Computed values

We ran r2SCAN+rVV10 on the reaction SiMe2(C2H4CF3)(NMe2) → SiMe2(C2H4CF3)* + NMe2* (SiMe2(C2H4CF3)(NMe2) = (dimethylamino)dimethyl(3,3,3-trifluoropropyl)silane) on a-Al<sub>2</sub>O<sub>3</sub> with a surface OH coverage of 7.2 per nm² (1.11 nm² cell) (remark: crowded by its periodic images; one patch of a glass that a learned potential made; other bonds change too; the slab has a lower form) and found that its QTAIM charge of the reacting O atom at the transition state is -1.56 e, its QTAIM charge of the reacting Al atom at the transition state is 2.58 e, its QTAIM charge of the reacting Si atom at the transition state is 2.95 e and its QTAIM charge of the reacting N atom at the transition state is -1.38 e.